DFT results

| crystal | system | method | ¹⁴N isotropic hyperfine coupling constant [MHz] | dipolar hyperfine coupling T of ¹⁴N (A∥ = A_iso + 2T) [MHz] | Voronoi spin population of the atom [electrons] |
|---|---|---|---|---|---|
| wurtzite AlN | Li(Al)-Sc(Al) pair, charge -1, spin 1/2, about Cs symmetry, nucleus: N with 3 Al at 1.82 to 1.85 Å and 1 Li at 1.95 Å, 3.21 Å from the atom with the most spin, mean of 2 alike | DD-PBE0 on HSE06 geometries | 4.30 | 2.84 | 0.053 |